Calculated properties

According to r2SCAN meta-GGA, Cu2GaAlS4 (Pmn21, #31) has a mass density of 3.96 g/cm³, an E_hull (compound itself excluded from the hull) of 13 meV/atom and a cohesive energy (E_coh) of 4.08 eV/atom. At the r2SCAN meta-GGA level, Ca2Ir3Pt6B5 (P3m1, #156) shows a formation energy per atom of -0.6 eV/atom.